First-principles data

Formula, Symmetry, System, Functional, Remark, Result
orthorhombic WRuCoSi3, "Pmm2, No. 25", -, HSEsol, -, calculated bandgap 0.00 eV
rhombohedral TiGaCl6, "R-3, No. 148", -, LDA, without LO-TO splitting, maximum zone-center phonon frequency (no LO-TO splitting) 301 cm-1
tetragonal MgAg2SnSe4, "I-42m, No. 121", (110)-plane biaxial strain: -0.75%, HSE06, -, εzz (z normal to the (110) plane) 0.715 %
Hg2SO4, P2/c, -, LDA, -, calculated bandgap 1.80 eV
tetragonal LaAgGa2Al, "I-4m2, No. 119", -, PET-OMat-S (machine-learned potential), -, formation energy -0.51 eV per atom
tetragonal Ga3PAs2, "I-4m2, No. 119", fixed In3PAs2 cell, r²SCAN, -, Hill-averaged shear modulus GH 32.70 GPa; aggregate Young's modulus Y (VRH) 63.88 GPa; c11 66.89 GPa; c12 -5.52 GPa; c13 0.54 GPa; c33 58.29 GPa
ordered GaTe0.5Se0.5, -, 2D sheet, vdW-DF-cx, doubtful, E_vac − E_CBM 4.09 eV
monoclinic B4NP2As, "Pm, No. 6", -, GAM, -, volume per atom 10.6 A^3/atom